DFT results

HSE06 gives substitutional Cl on the O site in monoclinic zirconia [#14] (3-coordinate O site, mean O–Zr bond length 2.09 Å, spin-only moments 0 μB (charge +1) and 1 μB (charge 0)) (remark: the host also self-traps holes; such energies were too low in their lab check) a vertical photoluminescence energy for hole capture at charge 0 of 4.01 eV. GGA-PBEsol gives the band of the twist of CH2 bonded to two C (the higher in wavenumber of 2 such; one mode per cell) at the reacting site after the step O-H* + Ir(MeCp)(chd) → O-Ir(chd)* + MeCpH (chd = 1,3-cyclohexadiene) on α-cristobalite SiO₂(101) slab bearing 4.9 single silanols (≡Si-OH) per square nanometer of surface (slab model with a cell area of 1.6 nm²) (remark: not checked against measurements; the product may have lower forms) an integrated IR absorption intensity per cell, polarised along the surface normal of 0.2 km/mol. r²SCAN+rVV10//rev-vdW-DF2 predicts that the surface reaction HCOOH_ads → HCOO_ads + H_ads on Ir(111) with 2.9 × 10¹⁴ cm⁻² of preadsorbed PF₃ (periodic surface cell of 1.03 square nanometres) (remark: the same calculation in rev-vdW-DF2 missed its lab check on clean surfaces' barriers) has an activation barrier relative to the adsorbed reactant of 0.40 eV, a transition-state energy relative to the separately adsorbed products of 1.12 eV and a ΔETS relative to the clean surface (gas-phase reference for both) of -0.02 eV. r²SCAN predicts that a monolayer of NbOF₂ isostructural with NbOI₂ (initialized with a polar distortion and relaxed) (remark: the same calculation in r2SCAN+rVV10 missed its lab check; another form is lower than the polar one) has a metal off-centering along the M–O chain direction of 0.096 Å.